DFT results

Q: What does r2SCAN+rVV10 give for a free-standing Hf0.5Zr0.5O2 slab (parent phase: non-polar orthorhombic Pbcn, orientation: (111), cation layers: 8) (indexed on a 4.9 × 5.7 × 5.2 Å cell, Hf and Zr in alternate planes, bare) (remark: this method missed its lab check; it may have no barrier to the lower form; only metastable)?
A: The change from the bulk in the spacing between cation layers 7 and 8 (counted from the face with the higher vacuum level) is -0.2 %.